Simulation summary

Calculations on PbHg2Se2Te (space group P3m1) with DFT-PBEsol yield an enthalpy of formation of -0.19 eV per atom.

With DFT (LDA), we obtain for ZrCo6Pb4Si2 (space group P-6m2) (remark: doubtful: it includes the strain energy of another functional's geometry) an enthalpy of formation of 0.04 eV per atom.

Calculations on Au5Ir4 (space group I4/mmm, #139) with DFT-r2SCAN yield an enthalpy of formation of 0.33 eV per atom.

With DFT-r2SCAN, we obtain for Ni2Cu3Ag3Al2 (space group Pm) an enthalpy of formation of 0.10 eV per atom.